rVV10 gives Zn substituting for Mn in AlB2-type MnB2 in P6/mmm (1 in 8) (remark: doubtful: it includes the strain energy of another functional's geometry) a substitution energy of 3.11 eV.
PET-OMat-S (machine-learned potential) predicts that cobalt substituting for palladium (Co_Pd) in Al11PdLa in C2/m, No. 12 (1/4 substitution) has a substitution energy of 0.56 eV.
DFT (PBEsol) gives cadmium substituting for titanium (Cd_Ti) in orthorhombic TiBaO3 (1/8 substitution) (remark: doubtful) a substitution energy of 9.48 eV.
DFT (PBEsol) predicts that sulfur substituting for phosphorus (S_P) in Pb3Zr5P in P6_3/mcm, No. 193 (1/4 substitution) has a substitution energy of -0.43 eV.